rev-vdW-DF2 with HSE06 band edges gives a substitutional Mn impurity at the Si site in Si2CN4 (silicon carbodiimide nitride) [Aea2, No. 41] (with the pure elements as reservoirs) (remark: not checked against measurements) a formation energy for EF in the middle of the band gap of 3.23 eV and a ground-state defect charge for EF − EV = Eg/2 of -1 e.
GGA-PBEsol predicts that the band of the antisymmetric Hf-O stretch of O bonded to three Hf and Mo (mixed with the Hf-O stretch of OH bonded to two Hf; the higher in wavenumber of 2 such; one mode per cell) at the reacting site after the step O-H* + MoF6 → O-MoF5* + HF on HfO2(-111) (monoclinic, hydroxylated, terminal OH 2.3/nm², bridging OH 2.3/nm²) (1.3 nm² cell) (remark: such values missed their lab check in r2SCAN+rVV10; other bonds also changed, which the equation doesn't show; the product may have lower forms; less sure, as it couples to atoms that were held) has a harmonic frequency ω of 592 cm^-1.
r2SCAN+rVV10 gives the band of the wag of CH2 bonded to C and Zn (mixed with the rock of CH3 bonded to C; one mode per cell) at the reacting site after the step O-H* + ZnEt2 → O-ZnEt* + C2H6 on amorphous InGaZnO4 with 6.9 OH per nm² (1.2 nm² cell) (remark: one small patch, and a learned potential made the glass; noisy force constants; the product may have lower forms) a portion of the band attributable to the stated motion of 51 %.
r2SCAN meta-GGA gives a defect pair of a H interstitial defect and a substitutional S impurity at the P site in GaP (gallium(III) phosphide) (in its lowest form at each charge) (remark: the pair may not be bound; not checked against measurements) a (+2/0) level relative to the valence band maximum of 0.36 eV, a pressure derivative of the (+2/0) level position above the valence-band maximum of -27 meV/GPa and a d[EC − ε(+2/0)]/dP of 8 meV/GPa.
PBEsol ΔSCF on r2SCAN+rVV10 geometries predicts that an N atom (bonded to 2 C and Hf, and to Ti of the surface; one of 2 alike) of intact adsorbed Hf(NMe2)4 on hydroxylated (001) face of anatase-phase TiO2 bearing 4.7 terminal OH groups per square nanometer (coverage 0.78 per nm²) (remark: not checked against measurements; the real surface's full reconstruction is left out; at best metastable, as a reacted form is lower) has a ΔEB(N 1s) vs. N bonded to 2 C and 1 Hf in Hf(NMe2)4(g) of 0.32 eV.
PBEsol on HSE06 geometries predicts that a defect pair of a substitutional O impurity at the N site and a substitutional Li impurity at the Ga site in GaN (gallium(III) nitride) (charge +1, spin 1, about C1 symmetry, nucleus: O with 1 Li at 1.91 Å and 3 Ga at 1.95 to 1.98 Å, part of the defect, 3.45 Å from the atom with the most spin) has an isotropic hyperfine parameter a for ¹⁷O of 0.15 MHz, a ¹⁷O dipolar hyperfine coupling T (A∥ = a_iso + 2T) of -0.36 MHz, an e²qQ/h for ¹⁷O of 4.24 MHz and a Voronoi spin population of the atom of 0.008 electrons.
optB88-vdW//rev-vdW-DF2 predicts that the reaction SiH3Cl* → SiH3* + Cl* on Ru/Si-terminated CsCl-type RuSi(110) precovered with 14.4 Si per nm² (0.97 nm² cell) (remark: the same calculation in rev-vdW-DF2 missed its lab check on clean surfaces' barriers; the surface itself rearranges) has an activation energy of the reverse reaction from the separately adsorbed products of 1.55 eV.
HSE06 on r2SCAN geometries gives a Zn atom (bonded to 4 O; 3.39 Å from the defect) at interstitial H (charge -1; as H on metal; nearest metals In at 1.8 Å, Ga at 2.0 Å, Zn at 2.0 Å, Ga at 2.8 Å and Ga at 3.1 Å) in amorphous InGaZnO_x (In/Ga/Zn molar ratio 3/2/1) (remark: such values missed their lab check; a learned potential made the glass; usually not the lowest form at this charge) a ⁶⁷Zn quadrupole coupling constant (C_Q) of 33.4 MHz.
HSE06 hybrid DFT predicts that an O vacancy near the interface of orthorhombic HfO2(100) on amorphous SiO2 (0.7 Å into the orthorhombic HfO2 from interface 1, at a site bonded to 2 Hf) (remark: one site in one model; a lower state of another sort isn't counted; this method missed its lab check) has an effective correlation energy U (negative for negative-U behavior), charge state +1 of 0.46 eV.
HSE06 hybrid DFT predicts that Ga on Si's site in 3C-SiC [F-43m] (3C polytype, charge 0, spin 1/2, about C3v symmetry, nucleus: Si with 4 C at 1.86 to 1.90 Å, 1.86 Å from the atom with the most spin, mean of 3 alike) has a Voronoi spin population of the atom of 0.003 electrons, a s contribution to the site's PAW-sphere spin magnetisation of -0.002 electrons, a p contribution to the site's PAW-sphere spin magnetisation of -0.003 electrons and a d contribution to the site's PAW-sphere spin magnetisation of 0.008 electrons.
transition-state theory on rev-vdW-DF2 with r2SCAN+rVV10's prefactor gives a lone Hf adatom on W-terminated WC(0001) with nothing else adsorbed (remark: the same calculation in r2SCAN+rVV10 missed its lab check on barriers; only a scale, as the barrier is under 3 kT) a jump rate per path along the easiest diffusion direction at 400 °C of 1e+11 s⁻¹.
RPBE//r2SCAN+rVV10 gives the ligand transfer F* + Hhfac → hfac* + HF, which hands hfac to a top Si atom (originally bonded to 3 N and 1 F) on Si3N4(0001) (beta phase) with surface concentrations of 6.0 × 10¹⁴ F/cm² and 6.0 × 10¹⁴ NH/cm² (1.50 nm² cell) (remark: r2SCAN+rVV10 missed its lab check on barriers) an activation energy from the adsorbed state of 2.61 eV, an ETS relative to the separated reactants of 2.93 eV, a barrier for the reverse step, starting from the adsorbed products of 1.27 eV and an Ea,overall (largest rise from any state to a later one, incl. desorption) of 2.93 eV.
rev-vdW-DF2 predicts that the reaction Si3H8* → SiH3SiH2SiH2* + H* on Si-terminated PtSi(011) (axes b < a < c) precovered with 4.4 PF3 per nm² (1.58 nm² cell) (remark: the layer has a lower arrangement that the search missed; the search may have missed a lower arrangement of the layer; the saddle is mainly another motion than the bond's breaking) has a length of the breaking Si-H bond in the transition state of 1.59 Å, a ν‡ (magnitude of the imaginary frequency, fixed slab) of 73 cm^-1, a net Bader charge of the adsorbate at the transition state of 0.21 e and a ZPE correction to Ea,fwd of -0.05 eV.
r2SCAN + one-dimensional multiphonon theory with HSE06 coupling gives a substitutional Ni impurity at the Zn site in ZnO (zinc(II) oxide) (net spin 3 μB at charge +1 and 2 μB at charge 0) (remark: the carrier changes its orbital on the way; from an extrapolated curve; other routes probably dominate; such values missed their lab check badly, and real capture can be far faster) a direct nonradiative multiphonon electron capture cross section at T = 300 K, initial charge state +1 of 3.1e-17 cm².
optB88-vdW//rev-vdW-DF2 predicts that Al(N(CH3)2)2(Me-amd) adsorbed on Al-terminated RuAl(100) (Me-amd: N,N'-dimethylacetamidinate) (remark: the same calculation in rev-vdW-DF2 missed its lab check on binding energies) has a free energy of adsorption with harmonic vibrational contributions at 400 °C and 10 Pa of -0.24 eV.
r2SCAN meta-GGA gives IrO2 (iridium dioxide) [P4_2/mnm, No. 136] (rutile-type structure, in shear on (001) along [010], other stresses relaxed) (remark: run without spin, though a magnetic state lies lower at the highest stress) a strain normal to the shear plane at 1.4% shear strain of 0.0 %, a strain normal to the shear plane at 3.5% shear strain of 0.0 %, a strain normal to the shear plane at 7% shear strain of -0.1 %, a strain normal to the shear plane at 10.5% shear strain of -0.2 %, a strain normal to the shear plane at 14% shear strain of -0.3 % and a strain normal to the shear plane at 17.5% shear strain of -0.5 %.
optB88-vdW//rev-vdW-DF2 predicts that the reaction Rh(acac)(cod)(g) + 67/2 O3(g) → Rh(s) + 13 CO2(g) + 67/2 O2(g) + 19/2 H2O(g) (acac: acetylacetonate, cod: 1,5-cyclooctadiene) (remark: this method missed its lab check, putting depositions too far uphill) has a ZPE-uncorrected reaction energy (electronic energies only) of -114.58 eV, a reaction free energy at 200 °C with each gas at 1 bar of -129.20 eV, a reaction free energy at 300 °C with each gas at 1 bar of -132.35 eV and a reaction free energy at 400 °C with each gas at 1 bar of -135.42 eV.
PW6B95-D3(BJ)//ωB97X-D3(BJ) predicts that the product complex of the gas-phase ligand exchange Co(tmeda)Cl2 + Al(CH3)3 → Co(tmeda)(CH3)Cl + Al(CH3)2Cl (quartet; tmeda: tetramethylethylenediamine) (remark: not checked against measurements) has an enthalpy relative to the separated reactants at 298 K of -84.7 kJ/mol.
PBE0-D3(BJ)/SMD//B3LYP-D4 with 12 explicit outer waters gives the formation of [Co(C3H4N2)2(H2O)4]³⁺ from [Co(C3H4N2)(H2O)5]³⁺ and C3H4N2 in water with loss of H2O (ligand, in any protonation state: pyrazole) (remark: the same calculation in ωB97M-V/SMD missed its lab check; the method's mean absolute error on like measurements is 3.3 log units) a log10 of the complex formation constant at 25 °C of 6.0.
HSE06 on r2SCAN geometries gives an In atom (neighbours O at 2.16, 2.20, 2.21, 2.24, 2.32 and 2.34 Å; nearest metal Ga at 3.06 Å; 2.68 Å from the defect) at an O vacancy with one H 3.7 Å away (charge 0; as H on metal; the missing O was bonded to 1 In and 2 Ga; the metals nearest to the vacant site are In at 1.7 Å, Ga at 1.8 Å, In at 2.7 Å, Ga at 2.8 Å and Ga at 3.2 Å) in amorphous In-Ga-Zn oxide (In:Ga:Zn = 1:2:1) (remark: a learned potential made the glass; it may ionize in a larger cell; this form is never the stable one in HSE06) an atomic s spin population ρs in the PAW sphere of 0.005 electrons, a p spin population ρp inside the atom's PAW sphere of 0.000 electrons and a l = 2 spin population in the atom's PAW augmentation sphere of 0.000 electrons.
r2SCAN meta-GGA gives a Ga vacancy near the interface of amorphous SiO2 on amorphous InGaZnO4 (2.6 Å into the amorphous InGaZnO4 from interface 1) (remark: one site in one model; a metastable level in HSE06; the glass itself may hold the carrier; the defect moves or rebonds away from this site; includes a wider rearrangement of the stack; the same calculation in HSE06 missed its lab check) a (+2/+1) charge transition level above the a-InGaZnO4 VBM of 0.31 eV.
ωB97M-V/SMD//B3LYP-D4 predicts that the aqueous cleavage of the Si-Ge bond of Si(GeH3)(OH)2-GeH3 (a cluster model of SiGe) by HF2⁻ (1 further explicit water, etchant at 1 mol/L, associative path) (remark: this method missed its lab check; the change with temperature is unreliable; with so few waters the barrier may be far off; ωB97M-V's barriers for Ge and SiGe are far above those from measured etch rates) has a Δ‡G at 80 °C (greatest increase from the reactants or any preceding local minimum) of 55.0 kJ/mol and a per-bond log10 TST rate (rate in s⁻¹) for 1 M etchant at T = 80 °C of 4.7.
r2SCAN+rVV10 predicts that an O atom (bonded to C and Si) of intact adsorbed Si(nPr)(OMe)3 on (2×2)-O/Ru(0001) (0.25 ML, hcp hollow) (coverage 0.57 per nm²) has a r(O-C) of 1.43 Å, a r(O-Si) of 1.62 Å and a height above the topmost non-hydrogen atom of the adsorbate-free surface of 3.4 Å.
rev-vdW-DF2 gives an ordered monolayer of the alkyne C10H18 (R-C≡CH → RCC* + ½ H2, R = octyl) on clean Ir(111) single-crystal surface (3.93 molecules per nm², 1 per cell) (remark: this kind of calculation missed its lab check) a d_SAM (top uncoated-surface atom to top adsorbate atom, excl. H) of 9.0 Å.
r2SCAN meta-GGA gives a Ga atom (bonded to 4 O; 3.68 Å from the defect) at interstitial H (charge +1; as a hydroxyl; nearest metals In at 2.5 Å, In at 2.7 Å, Ga at 2.7 Å, In at 2.7 Å and In at 2.9 Å) in amorphous In-Ga-O with In:Ga = 2:1 (remark: not checked against measurements; a learned potential made the glass; without the cell's charged background, about 0.2 eV higher per unit of positive charge; with the core hole its sign may differ) a Ga 1s XPS binding energy shift (initial-state approximation) referenced to the mean of all Ga sites in the defect-free film of 0.17 eV and a Ga 1s BE shift (initial state only, same atom, defective minus pristine) of 0.07 eV.
LAK on r2SCAN geometries gives an O atom (bonded to 2 Ga and 1 Zn; 3.74 Å from the defect) at an O vacancy with one H 2.5 Å away (charge -1; as H on metal; the missing O was bonded to 1 Ga and 2 Zn; the metals nearest to the vacant site are Ga at 1.6 Å, Zn at 1.7 Å, Zn at 2.2 Å, Ga at 2.9 Å and Ga at 3.3 Å) in amorphous Ga-Zn-O with Ga:Zn = 1:1 (remark: such values missed their lab check; a learned potential made the glass; metals trap two of the electrons) a C_Q (e²qQ/h) of ¹⁷O of 4.27 MHz.
HISS gives In_As near the HfO2/In-terminated InAs(001) interface (8.2 Å into the InAs from interface 1, the upper cation-terminated (001) face of InAs against HfO2, at a site bonded to 4 In) (remark: one site in one model; the same calculation in HSE06 missed its lab check) an effective correlation energy U (negative for negative-U behavior), charge state 0 of 0.34 eV and an effective correlation energy U (negative for negative-U behavior), charge state -1 of 0.35 eV.
DD-r2SCAN gives a defect pair of a Na interstitial defect and a substitutional Al impurity at the Si site in alpha-quartz silicon dioxide (in its lowest form at each charge) (remark: the supercell may bias an open shell's anisotropy; not checked against measurements) a lowest principal value of the elastic dipole tensor for q = +1, EF = E_VBM (positive = expansive) of -0.9 eV, a P2 (principal elastic dipole components ordered P1 ≤ P2 ≤ P3, positive = expansive), q = +1, EF = E_VBM of 4.8 eV and a largest eigenvalue of the defect force-dipole tensor at charge +1, with the Fermi level at the valence band edge (positive when the defect expands the lattice) of 10.6 eV.
HSE06 + one-dimensional multiphonon theory gives a defect pair of a H interstitial defect and a substitutional Si dopant in diamond (carbon) (net spin 1 μB at charge 0 and 0 μB at charge -1, in a metastable form at charge -1) (remark: the pair isn't bound at some charges; other routes probably dominate; such values missed their lab check badly, and real capture can be far faster) a direct nonradiative multiphonon electron capture cross section at T = 300 K, initial charge state 0 of 4.7e-23 cm², a direct nonradiative multiphonon electron capture cross section at T = 150 K, initial charge state 0 of 5.5e-23 cm², a direct nonradiative multiphonon electron capture cross section at T = 450 K, initial charge state 0 of 6.9e-23 cm², an electron trapping coefficient at 300 K via direct multiphonon emission, trap charge state 0 prior to capture of 8e-16 cm³/s and a local Arrhenius activation energy of the electron-capture cross-section σn at about 300 K, trap charge 0 before capture of 0.01 eV.
RPBE predicts that a single Ta adatom on Ni(111) under 1.5% of biaxial tension has a dTS(ad–Ni), shortest, lowest-barrier hop of 2.24 Å, a height h at the TS of the most favorable hop, above the top atom of the clean surface of 1.65 Å, a Bader charge at the saddle point of the lowest-barrier hop of 0.81 e and an unsigned Hirshfeld spin moment of the adatom in the transition state for the easiest hop of 0.28 μB.
rev-vdW-DF2 gives the reaction H2* → 2 H* on Ni-terminated δ-Ni2Si(100) (axes b < a < c) precovered with 13.4 Si per nm² (1.05 nm² cell) (remark: this method missed its lab check on clean surfaces' barriers; it binds differently on the clean surface) a transition-state energy relative to that on the clean surface, both referenced to the gas phase of 0.81 eV.
optB88-vdW//rev-vdW-DF2 gives SiClI(a) → SiCl(a) + I(a) on CoSi2(110)-Co/Si (remark: the same calculation in rev-vdW-DF2 missed its lab check) an activation energy (Ea) relative to the adsorbed reactant state of 0.22 eV.